First-principles data

Li3Mn2O5 (space group P-1, triclinic), gap: HSE06, wavelength: 589, thickness: 500 by r2SCAN+U with independent particles and HSE06's gap, at 589 nm -> refractive index at 589 nm, if that lies below the direct gap 2.48, birefringence at 589 nm, if that lies below the direct gap 0.455
CsKCo2O4 (space group P1) by r2SCAN meta-GGA -> largest atomic moment 2.57 μB, magnetisation 0.00 T
Sr2CoIrO6 (space group P-1, triclinic) by r2SCAN+U -> density 7.05 g/cm³, energy above competing phases -26 meV/atom
Na2CaGeO4 (space group I-42m, tetragonal) by HSE06 hybrid DFT -> calculated least direct gap 4.84 eV